First-principles data

| formula | space group | system | functional | remark | result | experiment |
|---|---|---|---|---|---|---|
| tetragonal ordered Hf0.5Zr0.5In0.5Ga0.5 | P4mm | - | DFT-PBEsol | - | orientationally averaged ρλ figure of merit 12.04 10⁻¹⁶ Ω m²; product of resistivity and electron mean free path in the ab plane 9.080 10⁻¹⁶ Ω m²; (ρλ)_c 34.66 10⁻¹⁶ Ω m²; isotropic Poisson ratio (VRH) 0.286; polycrystalline longitudinal sound velocity 4.388 km s⁻¹; speed of sound (shear waves, polycrystal) 2.400 km s⁻¹ | - |
| monoclinic Ga3AlPN3 | Pm | - | SevenNet-0 (machine-learned potential) | - | lowest zone-centre optic mode frequency (negative when imaginary) 91.65 cm⁻¹ | - |
| Pd5AgSe | P4/mmm | - | PBEsol+DMFT | - | maximum dynamically screened moment of a d shell in the paramagnetic state 0.026 μB; maximum equal-time d-shell moment 0.712 μB; mass enhancement factor 1.066 | - |
| rhombohedral Ag2HfI6 | R-3 | - | vdW-DF | - | hole effective mass mh* harmonically averaged over directions 0.968 m0 | - |
| cubic LiScC | F-43m | +1% uniaxial strain along [111] | DFT-r2SCAN | - | total energy per atom referenced to zero strain 0.429 meV/atom; tension-positive uniaxial stress 1.226 GPa | - |
| Y3Sc2Ga2N7 | I4/mmm | on the lattice of Y3Sc2In2N7 | DFT-PBEsol | - | calculated bandgap energy 0.2 eV | - |
| rhombohedral ScInSb2S6 | R3m | - | DFT (LDA) | - | calculated Eg (direct) 0.754 eV | - |
| monoclinic K2HgCl4 | C2/m | - | DFT-PBEsol | - | average high-frequency dielectric constant 3.146; long-wavelength index of refraction (isotropic average) 1.774 | - |
| Si3Ge2Sn | P3m1 | - | DFT-PBEsol | without LO-TO splitting | highest optical phonon frequency at Γ 445 cm⁻¹ | - |
| triclinic Zn2Hf2SO5 | P1 | - | MACE-MPA-0 (machine-learned potential) | - | E_f -2.5 eV/atom | - |
| trigonal HfPt2S4Se2 | P-3m1 | - | optB86b-vdW | - | volume 21 A^3/atom | - |
| rhombohedral La2Rh | R-3m | -1.6% biaxial strain in the (0001) plane | DFT-PBEsol | - | density of electronic states g(E) within roughly 0.2 eV on either side of the Fermi level 1.097 states/eV per atom; mean carrier speed at the Fermi energy 3.529 10⁵ m/s; total energy per atom referenced to zero strain 1.963 meV/atom; mean in-plane stress (negative in compression) -0.556 GPa | - |
| rhombohedral Li2TlAsI6 | R-3 | -1% uniaxial strain along [0001] | WC | - | volume 36 A^3/atom | - |
| trigonal RbPbTlBr6 | P312 | +1.5% biaxial strain in the (11-20) plane | DFT-HSE06 | - | calculated Eg (direct) 2.472 eV | - |
| triclinic ordered InAl0.5Ga0.5Te3 | P1 | - | DFT-HSE06 | doubtful: it includes the strain energy of another functional's geometry | E_f -0.5 eV/atom | - |
| trigonal ordered Sc0.25Ga0.25Al0.5N | P3m1 | - | DFT-PBEsol | - | bulk elastic modulus 179 GPa | - |
| SrSnF6 | R-3m | - | DFT-HSE06 | - | volume 14 A^3/atom | - |
| tetragonal Au2AgPd2Sn | P-4m2 | on the lattice of Au2AgIn2Sn | DFT-HSE06 | - | calculated bandgap energy 0.0 eV | - |
| tetragonal NaLiTe | P4/nmm | - | DFT-HSE06 | - | calculated Eg (direct) 3.136 eV | - |
| ZrPd | P4/nmm | on the lattice of TaPd | MS-B86bl | doubtful | mean carrier speed at the Fermi energy 3.614 10⁵ m/s | - |
| NbV3Au4 | I4/mmm | - | PET-OMat-S (machine-learned potential) | - | volume 16 A^3/atom | - |
| tetragonal Co4Rh | I4/m | -1% biaxial strain in the (001) plane | SevenNet-l3i5 (machine-learned potential) | - | volume 11 A^3/atom | - |
| triclinic CsRb2GaF6 | P-1 | - | DFT-PBEsol | - | average high-frequency dielectric constant 2.203; long-wavelength index of refraction (isotropic average) 1.484 | - |
| hexagonal ordered CsAgSe0.5Te0.5 | P-6m2 | - | DFT-r2SCAN | without LO-TO splitting | highest optical phonon frequency at Γ 150 cm⁻¹ | - |
| cubic SiF4 | I-43m | at 6 GPa | r2SCAN+D3(BJ) | - | length of lattice vector a 4.894 Å; mass density 2.949 g/cm^3; mean distance to the closest neighbouring atom 1.555 Å; shortest Si–X distance (X in the first shell) 1.555 Å; first-shell Si bond distance (max.) 1.555 Å | SiF4 (I-43m) at ambient pressure: density = 2.18 g/cm³; SiF4 (body-centred cubic, I-43m) at ambient pressure: a = 5.41 Å (X-ray powder diffraction) |
| tetragonal AgCuTlInTe4 | I-4 | - | BEEF-vdW | without LO-TO splitting | highest optical phonon frequency at Γ 157 cm⁻¹ | - |
| rhombohedral Ga2NP | R3m | +3% biaxial strain in the (0001) plane | BEEF-vdW | - | total energy per atom referenced to zero strain 17.26 meV/atom; mean in-plane stress (negative in compression) 5.466 GPa | - |
| Sr2AuZn | Amm2 | - | PET-MAD-S 1.6 (machine-learned potential) | - | volume 30 A^3/atom | - |
| tetragonal ZrVPb | I4/mmm | on the lattice of ZrVSb | DFT-r2SCAN | without LO-TO splitting | highest optical phonon frequency at Γ 280 cm⁻¹ | - |
| B2PSb | C2/m | - | HSE12s | - | volume 13 A^3/atom | - |
| tetragonal Hf4PdGa | I422 | - | DFT-HSE06 | - | calculated bandgap energy 0.0 eV | - |
| V4Mo3W | Fmmm | - | DFT-HSE06 | - | E_f -0.1 eV/atom | - |